DFT results

MgHgS2 in P-4m2 (+2% biaxial strain in the (001) plane, other dimensions held) was studied in PET-OMat-S (machine-learned potential), where its E_strain equals 6.728 meV per atom and its mean in-plane stress (negative in compression) equals 2.065 GPa. Within DFT (PBEsol), K2PdC2 in P-3m1 (+0.5% uniaxial strain along [0001]) is found to have an E_strain of 0.477 meV per atom and a uniaxial stress (tension positive) of 1.338 GPa. Within DFT (PBEsol), barium copper sulfide (BaCu2S2) in I4/mmm (ε_biax = +3% in the (001) plane, all other strains zero) is found to have an E_strain of 16.30 meV per atom and a mean in-plane stress (negative in compression) of 4.560 GPa. AlBAs2 in P-4m2 (ε_[100] = -0.5%, uniaxial) was studied in PBE+D3(BJ), where its E_strain equals 0.240 meV per atom and its uniaxial stress (tension positive) equals -0.846 GPa.